Simulation summary

Task: estimate the DFT-r2SCAN result for tetragonal Ag<sub>2</sub>VSiO<sub>5</sub> in #129.
Answer: largest local magnetic moment (spin contribution) 1.040 μ_B

Q: What does DFT (LDA) give for monoclinic Pb<sub>2</sub>Sn<sub>8</sub>Se<sub>5</sub>Te<sub>5</sub> in #8?
A: The calculated band gap is 0.17 eV.

Q: What does DFT-PBEsol give for SbAlPAs in Pmn21?
A: The formation energy is -0.05 eV per atom.

Task: estimate the WC result for hexagonal Zr<sub>5</sub>Ge<sub>3</sub> in #193.
Answer: near-Fermi-level density of states (DOS, window half-width ≈ 0.4 eV) 0.506 states/eV per atom

Task: estimate the DFT-PBEsol result for rhombohedral PtNiCu<sub>2</sub> in #166.
Answer: out-of-plane (c-axis) ρλ product 13.94 10⁻¹⁶ Ω m²

Task: estimate the DFT-PBEsol result for hexagonal-diamond germanium in #194.
Answer: bulk modulus B 67 GPa
As measured, Ge (diamond, Fd-3m) has a bulk modulus of 77.2 GPa (298 K).

Task: estimate the PET-OMAD-S (machine-learned potential) result for monoclinic Cd<sub>3</sub>ZnSSe<sub>3</sub> in #8 (biaxially strained by +3% in the (001) plane).
Answer: atomic volume 26.4 Å³ per atom

Q: What does DFT-PBE give for orthorhombic PtPd<sub>5</sub>Si<sub>3</sub> in #38 (uniaxial ε_[001] = +2.25%, ε<sub>⊥</sub> = 0)?
A: The mean nearest-neighbor separation is 2.490 Å, the minimum distance from Pt to its nearest neighbors is 2.421 Å and the longest center-to-vertex distance in the Pt coordination polyhedron is 2.500 Å.